B2GP-PLYP-D3(BJ)//ωB97X-D3(BJ) predicts that gaseous PdCpH (name: (cyclopentadienyl)hydridopalladium) (remark: not checked against measurements; lacks the spin-orbit correction) has an anion vertical detachment energy of 2.18 eV. ωB97M-V//ωB97X-D3(BJ) predicts that gaseous CoCp(CO)(OH2) (name: aqua(carbonyl)(cyclopentadienyl)cobalt) (remark: not checked against measurements; spin-contaminated) has an anion vertical detachment energy (the anion is in loosely held pieces) of 1.82 eV. r2SCAN-D4//ωB97X-D3(BJ) predicts that gaseous Zr(SiMe3)(OMe)3 (name: trimethoxo(trimethylsilyl)zirconium) (remark: not checked against measurements; the ion is at best metastable) has an anion vertical detachment energy of 0.85 eV. PBE0-D3(BJ)//ωB97X-D3(BJ) predicts that gaseous Ni(CO)2(NCMe) (name: (acetonitrile)dicarbonylnickel) (remark: not checked against measurements) has an anion vertical detachment energy of 0.81 eV. ωB97M-V//ωB97X-D3(BJ) gives gaseous Se(NH2)(OtBu) (name: amido(tert-butoxo)selenium) (remark: not checked against measurements; spin-contaminated) an anion vertical detachment energy of 2.15 eV. B2GP-PLYP-D3(BJ)//ωB97X-D3(BJ) predicts that gaseous GaMe2(iPr-amd) (name: (N,N'-diisopropylacetamidinato)dimethylgallium) (remark: not checked against measurements; the ion is at best metastable) has an anion vertical detachment energy of 0.24 eV. B2GP-PLYP-D3(BJ)//ωB97X-D3(BJ) gives gaseous VPhCl3 (name: trichloro(phenyl)vanadium) (remark: not checked against measurements; spin-contaminated) an anion vertical detachment energy of 3.89 eV.